Calculated properties

ωB97M-V/SMD//B3LYP-D4 predicts that Si-Si bond cleavage in SiH2(OH)-SiH3 (a cluster model of silicon) by HF2⁻ in aqueous solution (explicit solvation by 3 further H2O, 1 mol dm⁻³ etchant, by an associative mechanism) (remark: this method missed its lab check) has a Gibbs energy barrier at 25 °C (largest rise from the reactants or any minimum reached first) of 60.1 kJ/mol, a log10 of the Eyring rate per bond in s⁻¹ (25 °C, 1 mol/L of etchant) of 2.3 and a log10 of the second-order Eyring rate constant per bond in L mol⁻¹ s⁻¹ (25 °C, dilute limit) of 2.3.
LC-ωPBE-D3(BJ)/SMD//B3LYP-D4 gives the aqueous cleavage of the Si-N bond of SiF3-NHSiH3 (a cluster model of silicon nitride) by water (helped by acetic acid) (3 extra explicit H2O, [etchant] = 1 M, associative alternative to the lowest pathway found) (remark: this method missed its lab check; rough, as a constrained structure stands in for a saddle; ωB97M-V's Si-N barriers are far below those from measured etch rates) a Gibbs energy barrier at 25 °C (largest rise from the reactants or any minimum reached first) of 27.4 kJ/mol.
r²SCAN-D4/SMD//B3LYP-D4 predicts that Hf–O bond cleavage in Hf(OH)3-OHf(OH)3 (HfO2 cluster model) by HO2⁻ in aqueous solution with the anion's O–O bond left intact (3 additional explicit waters, etchant concentration 1 mol/L, via initial coordination of the entering group to the metal) (remark: this method missed its lab check; the metal has fewer neighbors than in many solids, so may react far more easily than its film; the metal may hold too few waters; ωB97M-V's barriers on metals are below measured ones; forms with a further bridge, which can be much lower, were left out) has a Gibbs energy barrier at 25 °C (largest rise from the reactants or any minimum reached first) of 56.3 kJ/mol and a log10 of the Eyring rate per bond in s⁻¹ (25 °C, 1 mol/L of etchant) of 2.9.
PBE0-D3(BJ)/SMD//B3LYP-D4 predicts that Zr–O bond cleavage in ZrF3-OZr(OH)3 (a cluster model of ZrO2) by OH⁻ in aqueous solution (with 3 extra water molecules treated explicitly, 1 mol L⁻¹ etchant, via hydrolysis) (remark: this method missed its lab check; the metal has fewer neighbors than in many solids, so may react far more easily than its film; the metal may hold too few waters; ωB97M-V's barriers on metals are below measured ones; forms with a further bridge, which can be much lower, were left out) has a Gibbs energy barrier at 25 °C (largest rise from the reactants or any minimum reached first) of 55.2 kJ/mol and a log10 of the Eyring rate per bond in s⁻¹ (25 °C, 1 mol/L of etchant) of 3.1.
r²SCAN-D4/SMD//B3LYP-D4 gives the aqueous cleavage of the Sn-O bond of Sn(OH)3-OZn(OH)(H2O)2 (a cluster model of an oxide of In, Ga, Zn or Sn, such as IGZO or ITO) by H2O2 (keeping its O-O bond) (3 additional explicit waters, etchant concentration 1 mol/L, via initial coordination of the entering group to the metal) (remark: this method missed its lab check; another path, with a much lower barrier, may be taken instead; the metal has fewer neighbors than in many solids, so may react far more easily than its film; the metal may hold too few waters; ωB97M-V's barriers on metals are below measured ones; forms with a further bridge, which can be much lower, were left out) a Gibbs energy barrier at 25 °C (largest rise from the reactants or any minimum reached first) of 58.8 kJ/mol and a log10 of the Eyring rate per bond in s⁻¹ (25 °C, 1 mol/L of etchant) of 2.5.
PBE0-D3(BJ)/SMD//B3LYP-D4 predicts that H2PO4⁻-promoted Si–O bond hydrolysis of the SiO2 cluster model Si(OH)3-OSiH3 in water (explicit solvation by 3 further H2O, 1 mol dm⁻³ etchant, by an associative mechanism) (remark: this method missed its lab check) has a Gibbs energy barrier at 25 °C (largest rise from the reactants or any minimum reached first) of 54.5 kJ/mol and a log10 of the Eyring rate per bond in s⁻¹ (25 °C, 1 mol/L of etchant) of 3.2.
DLPNO-CCSD(T)/CBS//B3LYP-D4 plus ωB97M-V/SMD solvation gives the aqueous cleavage of the Si-H bond of Si(BH3⁻)(SiH3)(OH)-H (a cluster model of silicon with boron) by F⁻ (explicit solvation by 3 further H2O, 1 mol dm⁻³ etchant, by an associative mechanism) (remark: this method missed its lab check; continuum solvation is poor at so high a charge) a Gibbs energy barrier at 25 °C (largest rise from the reactants or any minimum reached first) of 116.6 kJ/mol and a log10 of the Eyring rate per bond in s⁻¹ (25 °C, 1 mol/L of etchant) of -7.6.
PBE0-D3(BJ)/SMD//B3LYP-D4 gives the aqueous cleavage of the In-P bond of In(OH)2(H2O)-PH2 (a cluster model of InP) by HF (3 further explicit waters, etchant at 1 mol/L, a path on which the metal first binds the new group) (remark: this method missed its lab check; the metal has fewer neighbors than in many solids, so may react far more easily than its film; the metal may hold too few waters; ωB97M-V's barriers on metals are below measured ones) a Gibbs energy barrier at 25 °C (largest rise from the reactants or any minimum reached first, even off the path) of 80.1 kJ/mol and a log10 of the Eyring rate per bond in s⁻¹ (25 °C, 1 mol/L of etchant) of -1.2.